Formula, Space group, Case, Functional, Remark, Hole mass (harmonic mean over directions) [m_e], Energy relative to the unstrained cell [meV/atom]
ordered Cd₀.₅Zn₀.₅SnO₃, R3, "under biaxial strain of -2.25% in the (101̄0) plane, other dimensions fixed", GGA-PBEsol, doubtful, 2.253, 14.01